ωB97M-V/SMD//B3LYP-D4 predicts that Si nitride Si-N bond cleavage by F⁻ (Si(NH2)2F-NHSiH3 cluster, water as solvent) (4 additional explicit water molecules, 1 M etchant, associative mechanism) (remark: this method missed its lab check) has an electronic energy of INT3 (adduct) relative to the separated reactants of -67.5 kJ mol⁻¹, an electronic energy of the fourth saddle point (hydrogen transfer) measured from the separated-reactant limit of -36.5 kJ mol⁻¹, a relative electronic energy of intermediate 4 (adduct, separated reactants = 0) of -50.1 kJ mol⁻¹, an electronic energy of TS5 (Si–N bond cleavage) relative to the separated reactants of -36.6 kJ mol⁻¹ and a product complex (PC) electronic energy relative to infinitely separated reactants of -103.9 kJ mol⁻¹. transition-state theory on ωB97M-V//r2SCAN+rVV10 predicts that the reaction O-H* + Hf(NMe2)4 → O-Hf(NMe2)3* + HNMe2 (Hf(NMe2)4 = tetrakis(dimethylamido)hafnium) at a full inhibitor layer of pivalic acid (bound by tBuCOOH + OH* → C5H9O2* + H2O; 2.8 per nm²), less one molecule per cell, on a-SiO2 with a surface OH coverage of 4.1 per nm² (1.45 nm² supercell, gas pressure 10 Pa) (remark: not checked against measurements; from a constrained structure, not a true saddle; one patch of a glass that a learned potential made; the slab has a lower form; the true top may be higher; with estimated vibrations) has an Arrhenius activation energy referenced to the adsorbed state at 250 °C of 0.29 eV, a log10 of the first-order rate constant for reaction of the adsorbed species, in s⁻¹, at 250 °C of 7.1, a log10(k_rev/s⁻¹) at 250 °C of -1.9 and a log10 of the reactive sticking probability at 250 °C of -2.7. B3LYP-D4/C-PCM with no outer waters gives aqueous C7H5O3⁻ (singlet, protonated at phenolic O; ligand, in any protonation state: salicylate) an O–H bond length for the most positively charged H of 1.016 Å and a zero-point energy (ZPE) of 280.1 kJ mol⁻¹. transition-state theory on r2SCAN+rVV10 gives a single Ru atom adsorbed on Nb(100) (remark: this method missed its lab check on barriers; the prefactor is assumed, and may be tenfold off) a per-path rate constant for adatom exchange with a surface atom at 25 °C of 1.2e-17 s⁻¹, a per-path rate constant for adatom exchange with a surface atom at 100 °C of 9.9e-12 s⁻¹, a per-path rate constant for adatom exchange with a surface atom at 250 °C of 5.7e-05 s⁻¹ and a per-path rate constant for adatom exchange with a surface atom at 400 °C of 0.32 s⁻¹. r²SCAN predicts that an O atom (neighbours In at 2.07 Å (which has 5 O), In at 2.18 Å (6 O), In at 2.25 Å (6 O)) in amorphous In-Ga-Zn oxide (In:Ga:Zn = 3:1:1) (defect-free, quenched sample 4) (remark: not checked against measurements; a learned potential made the glass) has an initial-state contribution to the O 1s binding energy shift from the average over O atoms in the defect-free film of -0.47 eV. r2SCAN+rVV10//rev-vdW-DF2 predicts that SiH3SiH2 adsorbed on the (0001) face of ruthenium with an existing adlayer of 1.9 acac/nm² (1.59 nm² cell, acac: acetylacetonate) (remark: the same calculation in rev-vdW-DF2 missed its lab check on clean surfaces; an adsorbate has partly split; an adsorbed state may be short-lived; the clean surface's cell may differ in width) has a weakening of adsorption relative to the clean surface (positive if weaker) of 0.45 eV. r2SCAN on r2SCAN+rVV10 geometries gives the reaction Si-O + H2 → Si-H + H-O of one molecule with one Si-O bond in P-doped silica glass (PSG, atomic P/Si = 1/8, Si32P4O74 supercell) (lowest value found among bonds of this type) (remark: barely checked against measurements; the glass is a bond-switching model; probably about 0.2 eV too low, to judge by coupled cluster on molecules) a transition-state energy relative to the gas-phase molecule and pristine glass of 2.10 eV. GGA-PBEsol gives polar Pca2₁ Hf0.5Zr0.5O2 containing Mg on 3.12% of cation sites together with compensating O-site vacancies on 1.56% of O sites (film constrained in plane to the (111) net of the polar phase, biaxially strained by 0%, own lowest-energy orientation, alloy modeled by one Zr16Hf15MgO63 SQS) (remark: not checked against measurements) a relative energy (polar Pca2_1 film = 0) of 0.0 meV per formula unit. CCSD(T)//ωB97X-D3(BJ) predicts that dissociative attachment (e + TiS → Ti + S⁻, gas phase) (remark: not checked against measurements; some of this molecule's thresholds have a large triples correction; a ground state's spin is unsure) has a thermochemical reaction threshold ΔE(0 K) of 2.54 eV. rev-vdW-DF2 gives the surface reaction CH3CH_ads → CH3C_ads + H_ads on NiAl(110), Al/Ni termination a transition-state C–H bond length for the bond being broken of 1.58 Å, a modulus of the imaginary harmonic frequency of the transition structure on a rigid slab of 735 1/cm, a Q_ads^TS (Bader, net) of -1.15 e and an E_ZPE(TS) − E_ZPE(IS) of -0.12 eV. LAK on r2SCAN geometries gives a Zn atom (bonded to 4 O; to 5 O without the defect; 2.57 Å from the defect) at an O vacancy (charge +2; the missing O was bonded to 1 Ga and 3 Zn; nearest metals Ga at 2.3 Å, Zn at 2.6 Å, Zn at 3.1 Å, Zn at 3.5 Å and Ga at 3.6 Å) in amorphous InGaZnO4 with a low mass density of 5.53 g cm⁻³ (remark: such values missed their lab check; a learned potential made the glass) a C_Q (e²qQ/h) of ⁶⁷Zn of 40.9 MHz. GGA-PBEsol predicts that Sn_2 on β-Mo2N-structured tetragonal W2N(001), bare surface (most stable of the structures adsorbed flat) (remark: the surface is metastable, as it has a lower form) has a min. d(Sn–Sn), intracluster of 3.11 Å, a min. distance to a surface nitrogen atom of 2.32 Å, a cluster net charge from Bader analysis of 0.09 e, a net spin magnetisation of the cluster by Hirshfeld partitioning of 0.0 μB and a metal–support adhesion energy of the whole cluster, with the free cluster held in its adsorbed shape (positive if bound) of 6.39 eV. ωB97M-V//ωB97X-D3(BJ) gives AlCl3⁻ formation from gaseous AlCl3(C2H4) by electron-induced dipolar dissociation with loss of C2H4⁺ (remark: not checked against measurements) a thermochemical reaction threshold ΔE(0 K) of 9.57 eV. scalar-relativistic LDA predicts that an isolated pair of neutral S and I atoms (lowest electronic state found, head-on collision, by centre-of-mass energy) (remark: not checked against measurements) has an internuclear separation at closest approach for E = 1000 eV of 0.581 Å and an internuclear separation at closest approach for E = 3000 eV of 0.3905 Å. DD-PBE0 gives a molecule of O2 occupying an interstice in an amorphous oxide of In and Ga in the atomic ratio 3:1 (at a site beside a void where it rests at charge 0 as a triplet O2 molecule, with O bonded to In at 2.57 Å, and O bonded to In at 2.47 Å) (remark: a learned potential made the glass; not checked against measurements, and a related check on crystals missed; one site in one model) a U_eff of 0.24 eV. GGA-PBEsol predicts that cleavage on the (100) plane of Co (space group Fm-3m) (cut between atomic planes 1.73 Å apart) (remark: not checked against measurements) has a relaxed work of separation W_sep in the 1×1 surface cell (both surfaces combined) of 5.92 J m⁻², an unrelaxed work of separation (both surfaces combined) of 5.99 J m⁻², a critical cleavage stress σc for rigid separation of 39.0 GPa, an opening δ at σ_max of 0.64 Å and a rigid decohesion energy per bond crossing the cleavage plane of 0.56 eV.